First-principles data

We ran r²SCAN molecular dynamics on the recoil ejection of AsH from the surface of GaAs(110) slab whose top Ga atoms each carry one OH and whose top As atoms each carry one H (AsH with 3 As-Ga bonds to the surface given 8.669 eV of translational energy straight out along the normal, its As starting 2.08 Å under the highest atom, single run in a 1.35 nm² cell at 0 K) and found that its force pulling the AsH fragment back toward the surface at 11.8 fs is 2.46 eV/Å, its force pulling the AsH fragment back toward the surface at 23.8 fs is 3.34 eV/Å, its force pulling the AsH fragment back toward the surface at 35.8 fs is 3.19 eV/Å, its force pulling the AsH fragment back toward the surface at 51.66 fs is 2.36 eV/Å, its force pulling the AsH fragment back toward the surface at 69.79 fs is 2.60 eV/Å and its force pulling the AsH fragment back toward the surface at 93.94 fs is 1.10 eV/Å.